the ordered GaSb₀.₇₅As₀.₂₅ (110) surface (I4̄2m, No. 121) was studied in r2SCAN+rVV10, where its surface formation energy equals 0.71 J/m².

Sc₄Zr₂Ti₃Al₁₉ (Pmmm, No. 47) was studied in r2SCAN meta-GGA, where its atomic volume equals 17.0 Å³/atom.

Ta8N13 (Amm2) was studied in r2SCAN meta-GGA, where its Wulff shape elongation equals 1.01, its degree of flatness of the equilibrium particle shape equals 1.2, its surface area fraction of the dominant form on the equilibrium crystal shape equals 47 %, its weighted surface energy of the Wulff shape equals 1.28 J/m², its E_f of a 5 nm nanoparticle equals -1.100 eV per atom and its Wulff shape sphericity Ψ equals 0.88.

A neutral O vacancy in Cs₂CrO₄ (Pnma, No. 62) (in the oxygen-rich limit) was studied in r2SCAN+U, where its energy of formation equals 3.86 eV.

Within r2SCAN meta-GGA, AlSi₁₀C₁₂P (P3, No. 143) is found to have a theoretical E_gap of 2.56 eV.

Within PBEsol, at the ground state's structure, rhombohedral YOF is found to have an estimated energy separation from the Ce³⁺ 5d state to the conduction band minimum of 0.68 eV.

the CuNi₂O₄ (111) surface (Fd3̄m, No. 227) was studied in r2SCAN meta-GGA, where its surface formation energy equals 1.29 J/m².

LuYSeS (R3m, No. 160) was studied in DFT (PBEsol), where its atomic volume equals 21.0 Å³/atom.

Within r2SCAN meta-GGA, KAu₃Te₄ (Pm3̄n, No. 223) is found to have a magnetic moment of 0.00 Bohr magnetons per atom.

Within r2SCAN meta-GGA, the (100) facet of liebenbergite (Ni₂SiO₄) is found to have an ionization energy of 5.21 eV.

Y₄NiV₃O₁₆ (C222, No. 21) was studied in r2SCAN+U, where its ρ_calc equals 4.29 g/cm^3 and its formation energy with respect to competing phases equals 112 meV per atom.

the KInSe₂ (001) surface (C2/c, No. 15) (atoms: as cut, against: water) was studied in r2SCAN+rVV10, where its ionization potential (semilocal DFT) equals 5.43 eV and its CBM depth below vacuum (semi-local functional) equals 3.37 eV.

Na₁₂Cd₆Te₁₁ (Cm, No. 8) was studied in r2SCAN+rVV10, where its ρ_calc equals 4.35 g/cm^3, its formation energy with respect to competing phases equals 67 meV per atom and its energy of cohesion equals 2.50 eV per atom.

Within r2SCAN meta-GGA, AlHfF₇ (Pnma, No. 62) is found to have a ρ_calc of 5.11 g/cm^3, a formation energy with respect to competing phases of 42 meV per atom and an energy of cohesion of 5.73 eV per atom.

Ta₃Be₂Si (Cmcm, No. 63) was studied in r2SCAN meta-GGA, where its atomic volume equals 13.6 Å³/atom.

Y₁₅CuTi₁₅MoO₅₆ (C2, No. 5) was studied in HSE06 hybrid DFT, where its theoretical fundamental gap including spin–orbit effects equals 1.72 eV.

The (101) facet of potarite (PdHg) (sites: 1) was studied in RPA, on RPBE's structures, where its RPA adsorption energy of OH equals 1.03 eV.

MoOsSi (Pnma) was studied in r2SCAN meta-GGA, where its G-modulus equals 121 GPa and its modulus of elasticity equals 314 GPa.

alpha-Si₃N₄ was studied in HSE06 hybrid DFT, where its magnetic moment equals 0.00 Bohr magnetons per atom.

Within r2SCAN+rVV10, La₄Ga₆IF (R3m, No. 160) is found to have a magnetic moment of 0.00 Bohr magnetons per atom.

Within r2SCANh, BeV2O6 (P-1) is found to have a heat of formation of -2.57 eV per atom.

Within HSE06 hybrid DFT, LuO(OH) (P21/m) is found to have a theoretical E_gap of 5.59 eV.

Within HSE06 hybrid DFT, SrAlSbO (P63mc) is found to have a theoretical E_gap of 2.11 eV.

Within r2SCAN meta-GGA, Zr₈C₂N (C2/m, No. 12) (remark: with most of the surface rearranged) is found to have a Wulff shape elongation of 1.02, a degree of flatness of the equilibrium particle shape of 1.05, a surface area fraction of the dominant form on the equilibrium crystal shape of 27 %, a weighted surface energy of the Wulff shape of 1.82 J/m², an E_f of a 5 nm nanoparticle of -0.429 eV per atom and a Wulff shape sphericity Ψ of 0.94.

Within r2SCAN meta-GGA, BeAl2Si2O8 (I41/acd) is found to have an atomic volume of 8.7 Å³/atom.

Tl₂Ge₂S₃ (R3̄m, No. 166) was studied in vdW-DF3-opt2, where its magnetic moment equals 0.00 Bohr magnetons per atom.

Ba₃PoS₂ (P6₃/mmc, No. 194) was studied in r2SCAN+rVV10, where its ρ_calc equals 5.17 g/cm^3, its formation energy with respect to competing phases equals 53 meV per atom and its energy of cohesion equals 4.74 eV per atom.

Sr₂CuH₅ (Ama2, No. 40) was studied in the study of doping limits (r2SCAN+rVV10, against HSE06's band edges), where its n-type pinning energy below the CBM equals 0.37 eV.

Within r2SCAN meta-GGA, the MgGeO₃ ilmenite (0001) surface is found to have a surface formation energy of 1.14 J/m².

the Cu₂CdGe₃S₈ (101) surface (P1, No. 1) was studied in r2SCAN meta-GGA (remark: may be polar), where its surface formation energy equals 0.39 J/m².

MgFe₁₇Zn₈ (P4/m, No. 83) was studied in r2SCAN meta-GGA, where its G-modulus equals 49 GPa and its modulus of elasticity equals 131 GPa.

Within r2SCAN meta-GGA, Sr₁₉O₁₈(O₂)₂ (P4/mmm, No. 123) is found to have a K0 of 87 GPa.